Crystal	Symmetry	Case	Theory	Mean electron mass [m_e]
C6H4S4	P21/c, monoclinic	at 3 GPa	HISS	1.04
alpha-quartz germanium(IV) oxide	P3121, trigonal	+0.75% uniaxial strain along [1-100]	GLLB-SC	0.47
HP3-silicon(IV) sulfide	-	at 1.5 GPa	DFT-PBEsol	0.45
K4Ca4AsP3	P-1, triclinic	-	DFT (r2SCAN)	0.31